{"formula": "RbIn2BrCl2", "sg": "Immm, no. 71", "xc": "hybrid DFT (HSE06)", "computed smallest valence-to-conduction band separation at the same k-point [eV]": 3.02}
{"formula": "LiBeBO3", "sg": "Cc, no. 9", "xc": "DFT (r2SCAN)", "formation enthalpy [eV atom⁻¹]": -2.7}
{"formula": "Na3LuF6", "sg": "R3, no. 146", "xc": "r2SCAN+rVV10", "atomic volume [Å³ per atom]": 14}
{"formula": "CuZn2GaS4", "sg": "I-4, no. 82", "xc": "DFT (r2SCAN)", "ion-clamped dielectric constant (r²SCAN)": 6.23}
{"formula": "Y2C electride", "sg": "R-3m", "xc": "r2SCAN+rVV10", "integrated solar absorptance A_sol of an optically flat surface [%]": 62, "−ε′/ε″ (633 nm)": 0.00, "reflectance at 633 nm [%]": 39, "reflectivity difference ΔR between polarisations at λ = 633 nm [points]": 6}
{"formula": "Nb2SnC MAX phase", "sg": "P63/mmc", "xc": "DFT (r2SCAN)", "density [g/cm^3]": 8.25, "decomposition energy (negative if stable) [meV/atom]": -34, "E_coh per atom [eV atom⁻¹]": 6.42, "DOS at the Fermi level [per eV per atom]": 0.41, "measured": "density 8.4 g/cm³"}
{"formula": "LiAgTe", "sg": "Pnma", "xc": "hybrid DFT (HSE06)", "computed smallest valence-to-conduction band separation at the same k-point [eV]": 1.38}
{"formula": "NiPtZn2", "sg": "I4/mmm, no. 139", "xc": "phonons alone in PBEsol, at 300 K", "300 K mean free path of conduction electrons [nm]": 28.7}
{"formula": "LiTcB4", "sg": "Immm, no. 71", "xc": "PBEsol, harmonic", "lowest Γ-point optical phonon frequency (PBEsol, negative if imaginary) [cm^-1]": 282, "highest zone-centre vibrational frequency in PBEsol neglecting LO–TO splitting [cm^-1]": 958, "min ωph(q) over cell-doubling q (PBEsol, < 0 if imaginary) [cm^-1]": 115, "most negative imaginary-mode wavenumber calculated with the PBEsol functional (0 if none) [cm^-1]": 0, "maximum phonon frequency (PBEsol) [cm^-1]": 998, "average phonon frequency (PBEsol) [cm^-1]": 524}
{"formula": "Zr3O3N2", "sg": "Cmcm, no. 63", "xc": "an independent-particle absorption spectrum (r2SCAN, shifted to HSE06's gap)", "birefringence at a wavelength of 589 nm": 0.189, "n(589 nm)": 2.32, "computed absorption onset relative to the band gap [eV]": 0.14}
{"formula": "Ta2TeSe", "sg": "R3m, no. 160", "xc": "optB86b-vdW", "computed band-gap energy [eV]": 0.0}
{"formula": "KLiBeF4", "sg": "R3", "xc": "r2SCAN+rVV10", "atomic volume [Å³ per atom]": 14}
{"formula": "ZnTe4Cl4", "sg": "I-4, no. 82", "xc": "r2SCAN+D4", "magnetization M [μ_B/atom]": 0.0}
{"formula": "CsCuO2", "sg": "Immm, no. 71", "xc": "DFT (r2SCAN)", "ion-clamped dielectric constant (r²SCAN)": 3.71}
{"formula": "Ga4P4Se3S13", "sg": "P1, no. 1", "xc": "HSE06+D3", "formation enthalpy [eV atom⁻¹]": -0.5}
{"formula": "LiRh2Sn", "sg": "Fm-3m", "xc": "phonons alone in PBEsol, at 300 K", "300 K mean free path of conduction electrons [nm]": 31.4}
{"formula": "Zr3CdAl", "sg": "Cmmm", "xc": "a learned potential, on a structure that the potential relaxed and DFT didn't", "volume after relaxation with a machine-learning interatomic potential instead of DFT [Å³ per atom]": 20.60, "MLFF formation energy E_form of the MLFF-optimised structure without DFT re-optimisation [eV atom⁻¹]": -0.276, "ML-potential decomposition energy (negative if stable, structure relaxed by the potential and not by DFT) [meV/atom]": 27}
{"formula": "InSn2Cl5", "sg": "I4/mcm, no. 140", "xc": "r2SCAN+rVV10", "formation enthalpy [eV atom⁻¹]": -1.2}
{"formula": "Ti6PtTe", "sg": "Pm-3, no. 200", "xc": "DFT (r2SCAN)", "computed band-gap energy [eV]": 0.0}
{"formula": "chalcopyrite silver selenogallate", "xc": "r2SCAN+D4", "smallest separation ΔE_min to the next band for near-edge hole states [eV]": 0.20, "hole effective mass in the lightest direction [m0]": 0.34, "highest hole effective mass in any crystal direction [m0]": 0.86, "energy separation between the highest and second-highest valence bands at the VBM k-point [eV]": 0.27, "energy of the lowest opposite-spin conduction state above the conduction band minimum [eV]": 0.00, "magnitude of the exchange splitting of the valence band edge [eV]": 0.00}
{"formula": "ZrSnO3", "sg": "R-3c, no. 167", "xc": "DFT (r2SCAN)", "density [g/cm^3]": 6.18, "E_coh per atom [eV atom⁻¹]": 6.03}
{"formula": "ReTc3", "sg": "P-6m2, no. 187", "xc": "DFT (r2SCAN)", "density [g/cm^3]": 13.91, "decomposition energy (negative if stable) [meV/atom]": -7, "E_coh per atom [eV atom⁻¹]": 6.59, "DOS at the Fermi level [per eV per atom]": 0.74}
{"formula": "MgAuScS3", "sg": "P3m1, no. 156", "xc": "DFT (r2SCAN)", "density [g/cm^3]": 4.36, "decomposition energy (negative if stable) [meV/atom]": 41, "E_coh per atom [eV atom⁻¹]": 4.47}
{"formula": "HfSiTe4", "sg": "P21/m", "xc": "r2SCAN+rVV10", "atomic volume [Å³ per atom]": 31}